Computed values

Formula, Space group, System, Theory, WF [eV]
orthorhombic Zr₃SiO(132) slab, Cmcm, -, PBEsol, 3.5
La3AuN, Pnma, (100) surface, r2SCAN, 2.4